hydroxylated (101) face of α-cristobalite SiO₂ with 4.9 OH nm⁻² present as single silanols, band of the bend of OH bonded to Si (mixed with the Si-O stretch of OH bonded to Si; motion of the slab's own bonds; the 4th highest in wavenumber of 6 such; one mode per cell) at the reacting site before the step Si-O-H* + HfCl4 → Si-O-HfCl3* + HCl (earlier: SiCl4 binds at O-H and loses Cl as HCl, then H2O replaces the grafted group's Cl with OH, releasing HCl (three times)), slab model with a cell area of 1.6 nm²; rev-vdW-DF2 (remark: not checked against measurements); IR band intensity per simulation cell (electric field along the surface normal): 0.1 km/mol